Simulation summary

Crystal	Symmetry	Method	Volume [Å³ per atom]
BaPb2Te3	C2/m	PET-MAD-S 1.6 (machine-learned potential)	38
NbRhAs₂	Pnma, orthorhombic	r2SCAN	16
TiNb₃C₃	R3m, rhombohedral	MACE-MPA-0 (machine-learned potential)	12
PdPtNi₆B₄	Amm2, orthorhombic	PBEsol	9
MgPtZn	F-43m	PBEsol	18
La₃NiAl₃Ge₂	P6̄2m, hexagonal	PET-OMat-S (machine-learned potential)	22
Ti₃Zr₂C₂N₃	C2/m, monoclinic	r2SCAN	11
AsP₂S₆	P3̄1m, trigonal	r²SCAN+rVV10	19
RuPd₃Ni₂	P2/m, monoclinic	r2SCAN	13
ordered RhPSe₀.₇₅S₀.₂₅	R3, rhombohedral	HSE06	16
VRuAg₂	P4/nmm, tetragonal	PET-OMAD-S (machine-learned potential)	15
ordered K₂SiAs₀.₅P₁.₅	Cm, monoclinic	vdW-DF3-opt1	27
ordered PtSe₀.₂₅S₀.₇₅	Pm3̄m, cubic	r2SCAN	16
La2CuZnSi2	P-6m2	SevenNet-l3i5 (machine-learned potential)	22
HfTaN	P4/nmm	r2SCAN	14
AlInGe2O7	Imma	HSE06	10
CaIrInGa₂Al	Pmma, orthorhombic	SevenNet-l3i5 (machine-learned potential)	20
Y₂Ni₈InSnAl₄	C2/m, monoclinic	PBEsol	15
Ni₆CoPt	P6̄m2, hexagonal	r2SCAN	11
MoRh₂Ni	Amm2, orthorhombic	PBEsol	13
BaPtGa₂	R3̄m, rhombohedral	PBEsol	23
Hf₂FeCo₄Ni₂	C2, monoclinic	r2SCAN	13
ScZrPtPd	F-43m	PET-OMAD-S (machine-learned potential)	18
Rb₂GeClBr₃	Immm, orthorhombic	PET-MAD-S 1.6 (machine-learned potential)	35